compound & case & method & remark & result \\
\hline
amorphous SiO2 with 4.1 Si-CH3 per nm² & surface Si atom (bonded to 2 O and C, and to C of the adsorbate; 1.8 Å below the adsorbate-free surface's top heavy atom) beside reacted AlMe3 (split into C2H6Al (on O) and CH3 (on Si)), coverage 0.69 per nm² & r2SCAN ΔSCF on r2SCAN+rVV10 geometries & its lab check passed, but had no case like this; one small patch, and a learned potential made the glass; other products may be lower & Si 2p3/2 core ionization energy (relative to the vacuum level of the surface with no adsorbate, calibrated using one experimental peak) 106.81 eV; silicon 2p3/2 core-electron binding energy shift (ΔCEBE) from the same level in the substrate -1.28 eV; initial-state component of the Si 2p3/2 binding energy shift with respect to the substrate line -1.01 eV; core-hole screening contribution to the Si 2p3/2 BE shift relative to the substrate signal -0.27 eV \\
H/Si(100)-(2×1) (1 ML, one H per dimer atom) & surface Si atom (bonded to 3 Si, and to O of the adsorbate; level with the adsorbate-free surface's top heavy atom) beside reacted MeCHO (turned into C2H5O (with H from the slab, on Si)), surface coverage 0.85 nm⁻² & PBEsol ΔSCF on r2SCAN+rVV10 geometries & other products may be lower & Si 2p3/2 core ionization energy (relative to the vacuum level of the surface with no adsorbate, calibrated using one experimental peak) 104.71 eV; silicon 2p3/2 core-electron binding energy shift (ΔCEBE) from the same level in the substrate 0.72 eV \\